r²SCAN run on Sr4In2Au6Sn7Ge (I-42m) (remark: doubtful: the cell and its end members may not have kept one structure) finished: Sr2InAu3Sn4–Sr2InAu3Ge4 mixing energy (P-4m2 endmembers as reference) = 9.973 meV/atom